First-principles data

Li4Ni3Pd3Nb2O16 (space group Cm) was studied in r2SCAN+U, where its density equals 5.43 g/cm³ and its energy above competing phases equals 42 meV/atom.

Within r2SCAN, Ti3Cu4O8 (space group P2/m, #10) is found to have a density of 4.91 g/cm³, an energy above competing phases of 57 meV/atom and a cohesive energy of 5.63 eV/atom.

Within r2SCAN, AlSi3 (space group Imma, #74) is found to have a density of 2.40 g/cm³, an energy above competing phases of 59 meV/atom, a cohesive energy of 4.34 eV/atom and a states at Fermi level of 0.13 per eV per atom.

Within r2SCAN, GaCu4Mn (space group P-3m1, #164) is found to have a density of 8.29 g/cm³, an energy above competing phases of 167 meV/atom, a cohesive energy of 3.56 eV/atom and a states at Fermi level of 0.33 per eV per atom.

P4O4Te2 (space group I-4, #82) was studied in r2SCAN+rVV10, where its density equals 3.35 g/cm³, its energy above competing phases equals 325 meV/atom and its cohesive energy equals 3.95 eV/atom.

CuYSi (space group P-6m2, #187) (spin-restricted) was studied in r2SCAN, where its density equals 5.31 g/cm³, its cohesive energy equals 4.94 eV/atom and its states at Fermi level equals 0.506 per eV per atom.

Within r2SCAN, GaMn4Y2Ge3 (space group Amm2, #38) is found to have a density of 6.29 g/cm³, an energy above competing phases of 2 meV/atom, a cohesive energy of 4.13 eV/atom and a states at Fermi level of 0.58 per eV per atom.

Within r2SCAN, MoMnRu6 (space group P-6m2) is found to have a density of 11.44 g/cm³, an energy above competing phases of 44 meV/atom, a cohesive energy of 5.85 eV/atom and a states at Fermi level of 0.62 per eV per atom.